Relaxed structures from a DFT study of the reaction AlI3* → AlI2* + I* on Al/Co-terminated CoAl(110) precovered with 6.6 CO per nm²

They can include metastable forms and reference structures, such as a clean host or a free molecule. Learned potentials proposed many of the starting structures, and made any amorphous part.

A slab (Al32C6Co32O6), relaxed in rev-vdW-DF2 with the first 32 atoms held:
76
Lattice="9.8332 0 0 -3.2777 9.2708 0 0 0 25" pbc="T T F"
Al 0 0 6
Co 2.458 0 6
Al 4.917 0 6
Co 7.375 0 6
Co -0.819 2.318 6
Al 1.639 2.318 6
Co 4.097 2.318 6
Al 6.555 2.318 6
Al -1.639 4.635 6
Co 0.819 4.635 6
Al 3.278 4.635 6
Co 5.736 4.635 6
Co -2.458 6.953 6
Al 0 6.953 6
Co 2.458 6.953 6
Al 4.917 6.953 6
Co 0.819 1.159 8.007
Al 3.278 1.159 8.007
Co 5.736 1.159 8.007
Al 8.194 1.159 8.007
Al 0 3.477 8.007
Co 2.458 3.477 8.007
Al 4.917 3.477 8.007
Co 7.375 3.477 8.007
Co -0.819 5.794 8.007
Al 1.639 5.794 8.007
Co 4.097 5.794 8.007
Al 6.555 5.794 8.007
Al -1.639 8.112 8.007
Co 0.819 8.112 8.007
Al 3.278 8.112 8.007
Co 5.736 8.112 8.007
Co 2.434 0.013 10.019
Al 9.829 0.002 10.01
Al 1.626 2.328 10.003
Co 4.083 2.319 10.007
Al 6.551 2.311 10.015
Co 9.003 2.323 10.031
Co 0.845 4.632 10.012
Al 3.281 4.632 10.01
Co 5.743 4.628 10.032
Al -1.629 4.65 10.015
Co 2.478 6.935 10.019
Al 4.93 6.945 10.003
Al 0.004 6.958 10.015
Co 7.364 6.976 10.011
Al 1.629 9.257 9.983
Co 4.104 9.258 10.007
Co -0.798 5.826 11.934
Co 5.652 1.042 11.978
Al 3.218 1.184 12.022
Al 8.136 1.157 12.037
Al 4.936 3.424 12.037
Al -0.007 3.523 12.045
Al 6.599 5.801 12.045
Al 3.324 8.067 12.023
Co 0.882 8.2 12.015
Co 0.783 1.175 12.055
Co 2.464 3.485 12.064
Co 7.375 3.476 12.093
Al 1.605 5.841 12.115
Co 4.118 5.77 12.055
Al -1.582 8.098 12.115
Co 5.749 8.117 12.063
C 4.934 0.024 13.408
C 0.665 1.267 13.797
C 2.529 3.427 13.812
C 7.395 3.507 13.831
C 4.17 5.737 13.802
C 5.755 8.114 13.814
O 4.932 0.019 14.598
O 0.573 1.343 14.949
O 2.576 3.378 14.967
O 7.4 3.522 14.99
O 4.212 5.716 14.959
O 5.76 8.107 14.97
